First-principles data

compound  symmetry  case  functional  remark  result
Cs2GeCl3I3  R3m, #160  -  optB88-vdW  -  calculated electronic band gap 0.20 eV
RhPtAl2  P4/mmm, #123  -  r²SCAN  -  lowest q = 0 optical phonon frequency ν_opt (minus sign if imaginary) 105.6 cm-1
lithium orthotitanate  Cmcm, #63  +1% uniaxial deformation along [001]  GLLB-SC  doubtful  hole effective mass (harmonic mean over directions) 2.373 m₀
LaZr3Si4  Pm, #6  -  r²SCAN  -  volume per atom 19.6 Å^3/atom
Ru3Pt  Pmm2, #25  -  PBEsol  -  volume per atom 13.7 Å^3/atom
Sn2SbVO6  Pmm2, #25  lattice fixed to that of Pb2SbVO6  SCAN  -  total magnetic moment per atom 0.12 Bohr magnetons per atom
KMgBi  P4/nmm, #129  -  PET-OMat-S (machine-learned potential)  -  volume per atom 34.8 Å^3/atom
Ti3SeS2  P-6m2, #187  -  GFN1-xTB (tight binding)  -  C33 187.1 GPa; C44 44.56 GPa; isotropic Poisson ratio (VRH) 0.294; longitudinal wave velocity of the polycrystalline aggregate 5.295 km s⁻¹; speed of sound (shear waves, polycrystal) 2.860 km s⁻¹; Debye temperature from elastic constants 373.6 K
4H-silicon carbide  -  under biaxial strain of -2.4% in the (0001) plane  PET-OMAD-S (machine-learned potential)  -  strain energy E_s 22.27 meV per atom; avg. in-plane stress (+ = tension) -14.95 GPa
tungsten telluride  -  two-dimensional structure  MACE-MPA-0 (machine-learned potential)  without LO-TO splitting  ω_max(Γ) 234 cm-1
SrAl2ZrO6  P4/mmm  -  rSCAN  doubtful: it includes the strain energy of another functional's geometry  ΔE_f -3.22 eV/atom
Cd2HfSnO6  R3, #146  -  mBJ  -  CBM effective mass 0.39 m₀
Nb2WReS8  P3m1  -  PBE+D3(BJ)  -  total magnetic moment per atom 0.04 Bohr magnetons per atom
K2SrCdSb2  Pmc2_1, #26  -  HSE06+D3(BJ)  -  calculated lowest direct bandgap 0.992 eV
WSSe  -  two-dimensional structure, -0.5% equibiaxial in-plane strain  GFN1-xTB (tight binding)  -  strain energy E_s 0.620 meV per atom; average in-plane stress (tensile positive) -0.662 N/m
HfTiZr2O8  I-42m, #121  -  PBE  -  static dielectric constant 38.2